transition-state theory on rev-vdW-DF2//r²SCAN+rVV10 run on amorphous SiO₂ surface with an OH density of 4.1 nm⁻², reaction [C7H5O2]* + MoCl5 → Cl* + [C7H5O2]MoCl4 at a full inhibitor layer of benzoic acid (bound by PhCOOH + OH* → C7H5O2* + H2O; 3.4 per nm²), less one molecule per cell,, surface cell area 1.45 nm², p = 10 Pa (remark: not checked against measurements; one patch of a glass that a learned potential made; the slab has a lower form; with estimated vibrations) finished: log10 of the net rate per site in s⁻¹ at 250 °C, ignoring competing reactions = -10.9, log10 of the net rate per site in s⁻¹ at 400 °C, ignoring competing reactions = -8.8, log10 of the net rate per site in s⁻¹ at 550 °C, ignoring competing reactions = -7.4
transition-state theory on rev-vdW-DF2//r²SCAN+rVV10 run on a-Si₃N₄ with 4.3 NH₂/nm² and 4.3 NH/nm², reaction C4H11O3Si* + H2O → Si(nBu)(OH)3 + OH* at a full inhibitor layer of butyltrihydroxysilane (bound by Si(nBu)(OH)3 + NH2* → SiC4H11O3* + NH3; 3.4 per nm²), surface cell area 1.16 nm², p = 10 Pa (remark: r2SCAN+rVV10 missed its lab check on layers' densities and losses; its edge-sharing tetrahedra may be unusually reactive; one patch of a glass that a learned potential made; the slab has a lower form) finished: log10 of the net rate per site in s⁻¹ at 150 °C, ignoring competing reactions = -15.4, log10 of the net rate per site in s⁻¹ at 250 °C, ignoring competing reactions = -12.5, log10 of the net rate per site in s⁻¹ at 350 °C, ignoring competing reactions = -10.5, log10 of the net rate per site in s⁻¹ at 450 °C, ignoring competing reactions = -9.1
transition-state theory on optB88-vdW//r²SCAN+rVV10 run on amorphous HfO2 with 6.7 OH per nm², reaction O-H* + SiH3(nBu) → O-SiH2(nBu)* + H2 (SiH3(nBu) = butylsilane), 1.19 nm² cell, gas at 10 Pa (remark: r2SCAN+rVV10 missed its lab check on sticking probabilities; a lower path may exist; one patch of a glass that a learned potential made) finished: log10 of the net rate per site in s⁻¹ at 150 °C, ignoring competing reactions = -6.9, log10 of the net rate per site in s⁻¹ at 250 °C, ignoring competing reactions = -6.0, log10 of the net rate per site in s⁻¹ at 350 °C, ignoring competing reactions = -5.4, log10 of the net rate per site in s⁻¹ at 450 °C, ignoring competing reactions = -4.9
transition-state theory on rev-vdW-DF2//r²SCAN+rVV10 run on Cu₂O(100) with a bridging OH density of 5.6 nm⁻², as a model of the native oxide on Cu, reaction O-[C6H11]* + Ru(EtCp)2 → O-Ru(EtCp)* + [C6H11]EtCp (Ru(EtCp)2 = bis(ethylcyclopentadienyl)ruthenium) at a full inhibitor layer of 3-hexyne (bound by hexyne + H* → C6H11*; 2.8 per nm²), less one molecule per cell,, surface cell area 1.43 nm², p = 10 Pa (remark: not checked against measurements; from a constrained structure, not a true saddle; with estimated vibrations) finished: log10 of the net rate per site in s⁻¹ at 150 °C, ignoring competing reactions = -36.5, log10 of the net rate per site in s⁻¹ at 250 °C, ignoring competing reactions = -29.7, log10 of the net rate per site in s⁻¹ at 350 °C, ignoring competing reactions = -25.1
transition-state theory on HSE06-D3(BJ)//r²SCAN+rVV10 run on amorphous MoO3 with 4.1 OH per nm² (a model of molybdenum's native oxide), reaction O-H* + Ru(tmm)(CO)3 → O-Ru(CO)3(tmm·H)* (Ru(tmm)(CO)3 = tricarbonyl(trimethylenemethane)ruthenium) at a full inhibitor layer of ethanol (bound by EtOH + OH* → C2H5O* + H2O; 3.4 per nm²), 1.46 nm² cell, gas at 10 Pa (remark: not checked against measurements; from a constrained structure, not a true saddle; one patch of a glass that a learned potential made; the product can fall back, so it assumes a further step that takes 1 s; with estimated vibrations) finished: log10 of the net rate per site in s⁻¹ at 150 °C, ignoring competing reactions = -2.7, log10 of the net rate per site in s⁻¹ at 250 °C, ignoring competing reactions = -4.5, log10 of the net rate per site in s⁻¹ at 350 °C, ignoring competing reactions = -5.9
transition-state theory on rev-vdW-DF2//r²SCAN+rVV10 run on clean (0001) facet of Ru, reaction Hf(MeCp)2Me2 → C14H19Hf* + H* (by C-H scission; Hf(MeCp)2Me2 = dimethylbis(methylcyclopentadienyl)hafnium) at a full inhibitor layer of aniline (bound by aniline → C6H6N* + ½ H2; 1.9 per nm²), surface cell area 1.57 nm², p = 10 Pa (remark: not checked against measurements; assumes that the H is carried off; with estimated vibrations) finished: log10 of the net rate per site in s⁻¹ at 150 °C, ignoring competing reactions = 3.9, log10 of the net rate per site in s⁻¹ at 250 °C, ignoring competing reactions = 2.9, log10 of the net rate per site in s⁻¹ at 350 °C, ignoring competing reactions = 1.9
transition-state theory on ωB97M-V//r²SCAN+rVV10 run on clean amorphous Al₂O₃, reaction Ru(dmbd)(CO)3 → RuC9H10O3* (in which its C bonds to the surface's O; Ru(dmbd)(CO)3 = tricarbonyl(2,3-dimethylbutadiene)ruthenium), surface cell area 1.11 nm², p = 10 Pa (remark: r2SCAN+rVV10 missed its lab check on sticking probabilities; one patch of a glass that a learned potential made; the product can fall back, so it assumes a further step that takes 1 s) finished: log10 of the net rate per site in s⁻¹ at 150 °C, ignoring competing reactions = -0.9, log10 of the net rate per site in s⁻¹ at 250 °C, ignoring competing reactions = -3.8, log10 of the net rate per site in s⁻¹ at 350 °C, ignoring competing reactions = -5.7, log10 of the net rate per site in s⁻¹ at 450 °C, ignoring competing reactions = -7.1
transition-state theory on r²SCAN+rVV10 run on bare TiN(100) slab, reaction [C2H6N]* + Ru(cymene)(chd) → [C2H6N]Ru(cymene)* + chd (Ru(cymene)(chd) = (1,3-cyclohexadiene)(p-cymene)ruthenium) at a full inhibitor layer of bis(dimethylamino)dimethylsilane (bound by SiMe2(NMe2)2 → SiC4H12N* + C2H6N*; 1.1 per nm²), less one molecule per cell,, surface cell area 1.78 nm², p = 10 Pa (remark: not checked against measurements; from a constrained structure, not a true saddle; its electronic state is in doubt; the final products' energy is unknown; with estimated vibrations) finished: log10 of the net rate per site in s⁻¹ at 150 °C, ignoring competing reactions = -34.7, log10 of the net rate per site in s⁻¹ at 250 °C, ignoring competing reactions = -28.2, log10 of the net rate per site in s⁻¹ at 350 °C, ignoring competing reactions = -24.1
transition-state theory on r²SCAN+rVV10 run on Si0.5Ge0.5(100), with OH on each dimer's Si and H on its Ge, on alternate sides of the row, reaction Ge-H* + MoCl5 → Ge-MoCl4* + HCl at a full inhibitor layer of (dimethylamino)trimethylsilane (bound by SiMe3(NMe2) + H* → SiC3H9* + C2H7N; 3.3 per nm²), 1.22 nm² cell, gas at 10 Pa (remark: not checked against measurements; an electron may have moved between the precursor and the surface; from a constrained structure, not a true saddle; one random arrangement of the alloy; the final products' energy is unknown; with estimated vibrations) finished: log10 of the net rate per site in s⁻¹ at 250 °C, ignoring competing reactions = -32.1, log10 of the net rate per site in s⁻¹ at 400 °C, ignoring competing reactions = -25.0, log10 of the net rate per site in s⁻¹ at 550 °C, ignoring competing reactions = -20.4
transition-state theory on rev-vdW-DF2//r²SCAN+rVV10 run on bare Cu(111), reaction Ru(acac)2(CO)2 → Ru(acac)(CO)2* + acac* (Ru(acac)2(CO)2 = bis(acetylacetonato)dicarbonylruthenium) at a full inhibitor layer of aniline (bound by aniline → C6H6N* + ½ H2; 5.4 per nm²), less one molecule per cell,, 1.48 nm² cell, gas at 10 Pa (remark: not checked against measurements; a higher saddle may lie on the way; a product has no bond to the surface, and might desorb; a surface atom is drawn up, over an unknown barrier; an unconfirmed saddle; the inhibitors move aside, over an unknown barrier; the product can fall back, so it assumes a further step that takes 1 s; with estimated vibrations) finished: log10 of the net rate per site in s⁻¹ at 150 °C, ignoring competing reactions = -31.7, log10 of the net rate per site in s⁻¹ at 250 °C, ignoring competing reactions = -28.3, log10 of the net rate per site in s⁻¹ at 350 °C, ignoring competing reactions = -26.0
transition-state theory on r²SCAN+rVV10 run on wurtzite CoO(0001) with 5.7 bridging OH per nm² (a model of cobalt's native oxide), reaction O-H* + Hf(NMe2)4 → O-Hf(NMe2)3* + HNMe2 (Hf(NMe2)4 = tetrakis(dimethylamido)hafnium) at a full inhibitor layer of (dimethylamino)trimethylsilane (bound by SiMe3(NMe2) + H* → SiC3H9* + C2H7N; 2.8 per nm²), less one molecule per cell,, 1.40 nm² cell, gas at 10 Pa (remark: not checked against measurements; with estimated vibrations) finished: log10 of the net rate per site in s⁻¹ at 150 °C, ignoring competing reactions = 0.4, log10 of the net rate per site in s⁻¹ at 250 °C, ignoring competing reactions = -1.1, log10 of the net rate per site in s⁻¹ at 350 °C, ignoring competing reactions = -2.1
transition-state theory on rev-vdW-DF2//r²SCAN+rVV10 run on bare Mo(110), reaction [O]* + MoOF4 → F* + [O]MoOF3* at a full inhibitor layer of acetic acid (bound by AcOH → C2H3O* + O* + ½ H2; 3.9 per nm²), 1.54 nm² cell, gas at 10 Pa (remark: not checked against measurements; the product can fall back, so it assumes a further step that takes 1 s; what leaves is a radical; with estimated vibrations) finished: log10 of the net rate per site in s⁻¹ at 250 °C, ignoring competing reactions = 0.9, log10 of the net rate per site in s⁻¹ at 400 °C, ignoring competing reactions = -2.3, log10 of the net rate per site in s⁻¹ at 550 °C, ignoring competing reactions = -4.3
transition-state theory on rev-vdW-DF2//r²SCAN+rVV10 run on clean (110) facet of W, reaction Hf(MeCp)2Me2 → Hf(MeCp)Me2* + MeCp* (Hf(MeCp)2Me2 = dimethylbis(methylcyclopentadienyl)hafnium) at a full inhibitor layer of acetic acid (bound by AcOH → C2H3O2* + ½ H2; 7.4 per nm²), surface cell area 1.48 nm², p = 10 Pa (remark: not checked against measurements; a surface atom is drawn up, over an unknown barrier; from a constrained structure, not a true saddle; its electronic state is in doubt; the final products' energy is unknown; the inhibitors move aside, over an unknown barrier; with estimated vibrations) finished: log10 of the net rate per site in s⁻¹ at 150 °C, ignoring competing reactions = -109.7, log10 of the net rate per site in s⁻¹ at 250 °C, ignoring competing reactions = -89.4, log10 of the net rate per site in s⁻¹ at 350 °C, ignoring competing reactions = -75.5
transition-state theory on r²SCAN+rVV10 run on amorphous WO3 with 4.1 OH per nm² (a model of tungsten's native oxide), reaction O-H* + Mo(NMe2)4 → O-Mo(NMe2)3* + HNMe2 (Mo(NMe2)4 = tetrakis(dimethylamido)molybdenum), 1.46 nm² cell, gas at 10 Pa (remark: this method missed its lab check on sticking probabilities; a lower path may exist; one patch of a glass that a learned potential made) finished: log10 of the net rate per site in s⁻¹ at 150 °C, ignoring competing reactions = 4.2, log10 of the net rate per site in s⁻¹ at 250 °C, ignoring competing reactions = 4.1, log10 of the net rate per site in s⁻¹ at 350 °C, ignoring competing reactions = 4.1, log10 of the net rate per site in s⁻¹ at 450 °C, ignoring competing reactions = 4.1